DFT results

At the rev-vdW-DF2 level, the bond scission of adsorbed NH₂N that gives NHN* and H* on molybdenum (111) (remark: not checked against measurements) shows a reaction energy (each species adsorbed separately) of -0.33 eV.
According to RPBE//rev-vdW-DF2, the bond scission of adsorbed COOH that gives COH* and O* on ruthenium (101̄5) (remark: not checked against measurements) has a reaction energy (each species adsorbed separately) of -0.27 eV.
At the RPBE//rev-vdW-DF2 level, the bond scission of adsorbed CHNH₂ that gives CNH₂* and H* on iridium (111) (remark: not checked against measurements) shows a reaction energy (each species adsorbed separately) of -0.33 eV.
At the optB88-vdW//r²SCAN+rVV10 level, the reaction O-H* + SiH3(NiPr2) → O-SiH3* + HNiPr2 (SiH3(NiPr2) = (diisopropylamino)silane) on methylated amorphous SiO₂ with 2.8 Si-CH₃/nm² and 1.4 OH/nm² (model of SiOCH) (A = 1.45 nm² per cell) (remark: not checked against measurements; one patch of a glass that a learned potential made; the slab may have a lower form) shows a reaction energy (from the separated reactants to the adsorbed products) of -1.43 eV, a reaction energy (from the separated reactants to the separated products) of -0.85 eV and a desorption energy of the gaseous product of 0.58 eV.